Crystal	System	Functional	Remark	Gibbs free energy of the product complex relative to the separated reactants at 25 °C [kJ/mol]
HF2⁻-induced splitting of YCl2(H2O)-OY(OH)2(H2O) (Y2O3 model cluster) at its Y–O bond under aqueous conditions	3 additional explicit water molecules, 1 M etchant, pathway in which the metal first binds the incoming group	ωB97M-V/C-PCM//B3LYP-D4	this method missed its lab check; includes the metal's uptake of water; the metal may hold too few waters; forms with a further bridge, which can be much lower, were left out	-215.9
aqueous cleavage of the Ge-Ge bond of Ge(OGeH3)3-GeH3 (a cluster model of germanium under its native oxide) by F⁻	associative attack at 1 molar etchant, with 3 more water molecules included explicitly	LC-ωPBE-D3(BJ)/SMD//B3LYP-D4	this method missed its lab check	27.3
cleavage of the In–N bond by HF in water for the InCl2(H2O)-NH2 cluster model of InN	3 additional explicit water molecules, 1 M etchant, pathway in which the metal first binds the incoming group	LC-ωPBE-D3(BJ)/SMD//B3LYP-D4	this method missed its lab check; includes the metal's uptake of water; the metal may hold too few waters	-8.2
aqueous-phase HF2⁻ attack cleaving the Zr–N linkage of the ZrF3-NH2 cluster representing an oxidized zirconium nitride surface	3 additional explicit water molecules, 1 M etchant, pathway in which the metal first binds the incoming group	LC-ωPBE-D3(BJ)/SMD//B3LYP-D4	this method missed its lab check; includes the metal's uptake of water; the metal may hold too few waters	-208.5
HO2⁻-mediated cleavage of the Si-N bond of the silicon nitride cluster model Si(OH)3-NHSi(OH)3 in water, the O-O bond of HO2⁻ staying intact	associative attack at 1 molar etchant, with 3 more water molecules included explicitly	PBE0-D3(BJ)/SMD//B3LYP-D4	this method missed its lab check	-47.4
cleavage of the Ge–O bond by H3PO4 in water for the Ge(OH)3-OGe(OH)3 cluster model of GeO2	associative attack at 1 molar etchant, with 4 more water molecules included explicitly	r2SCAN-D4/SMD//B3LYP-D4	this method missed its lab check	4.2
the aqueous cleavage of the Si-O bond of SiH(SiH3)2-OH (a cluster model of silicon) by F⁻	3 further explicit waters, etchant at 1 mol/L, associative path	DLPNO-CCSD(T)/CBS//B3LYP-D4 plus ωB97M-V/SMD solvation	this method missed its lab check	95.1
the aqueous cleavage of the Sn-O bond of Sn(OH)3-OSn(OH)2CH3 (a cluster model of a tin-oxo resist) by water	3 further explicit waters, in pure water, hydrolysis	PBE0-D3(BJ)/SMD//B3LYP-D4	this method missed its lab check; includes the metal's uptake of water; the metal may hold too few waters; forms with a further bridge, which can be much lower, were left out	-27.8
splitting of the germanium–oxygen bond in GeH3-OH by an F⁻ ion in water	associative attack at 1 molar etchant, with 3 more water molecules included explicitly	PBE0-D3(BJ)/SMD//B3LYP-D4	this method missed its lab check	85.0